Computed values

1. RhCo4Ag [P-6]: DFT-PBE formation enthalpy 0.22 eV per atom
2. InNbO4 [Cmc2_1]: SevenNet-0 (machine-learned potential) formation enthalpy -2.09 eV per atom
3. Ti2Nb3VN6 [Cm]: DFT-PBE formation enthalpy -1.25 eV per atom
4. TiPtS4 [P2/m]: DFT (r2SCAN) (remark: doubtful: it includes the strain energy of another functional's geometry) formation enthalpy -0.88 eV per atom